PBE+D3(BJ) gives In-site Cd (CdIn) (site 2 of 3) in In$_3$GaP$_3$As (Cm) (1/12 substitution) (remark: doubtful: it includes the strain energy of another functional's geometry) a substitution energy of 0.9 eV.